With r2SCAN+rVV10, we obtain for a single F atom adsorbed on Al(110) (remark: not checked against measurements) an adatom binding energy relative to the free atom (negative = bound) of -5.553 eV.